DFT results

* Ba3CeRu2O9 in P63/mmc: r2SCAN largest spin moment within a sphere 0.78 μB, mean spin splitting in the top 1 eV of filled states 0.001 eV, mean spin splitting in the bottom 1 eV of empty states 0.001 eV, best other order less best altermagnet -6.5 meV per magnetic atom
* triclinic NiV2O4(SeO3)2 in #2: r2SCAN+U largest spin moment within a sphere 1.70 μB
* Li3NpSb2Se6 in C2/m: r2SCAN largest spin moment within a sphere 3.73 μB
* RbMn3AlO8 in Cm: r2SCAN+U largest spin moment within a sphere 2.61 μB
* tetragonal CaMg14NiO16 in #123: r2SCAN+U largest spin moment within a sphere 1.68 μB
* Zr6Fe2Zn in Immm: r2SCAN largest spin moment within a sphere 1.54 μB
* orthorhombic CuTa2O6 in #44: r2SCAN+U largest spin moment within a sphere 0.70 μB
* orthorhombic EuIrGe2 in #63: r2SCAN largest spin moment within a sphere 6.74 μB
* monoclinic Mo2NCl8 in #13: r2SCAN+U+rVV10 largest spin moment within a sphere 0.65 μB, best other order less best altermagnet -2.6 meV per magnetic atom
* CoRh5Zn4 in P4/mmm: r2SCAN largest spin moment within a sphere 2.46 μB
* Ti8VBi2 in C2/m: r2SCAN largest spin moment within a sphere 0.88 μB
* monoclinic GdBiO4 in #14: r2SCAN largest spin moment within a sphere 6.85 μB, best other order less best altermagnet -0.1 meV per magnetic atom
* MnSnF6 in Fm-3m: r2SCAN+U largest spin moment within a sphere 4.27 μB
* tetragonal Zr4MnNi in #97: r2SCAN largest spin moment within a sphere 3.07 μB
* monoclinic K3Ca2USe6 in #12: r2SCAN+rVV10 largest spin moment within a sphere 1.35 μB
* trigonal RbLiOsBr6 in #149: r2SCAN+rVV10 largest spin moment within a sphere 1.26 μB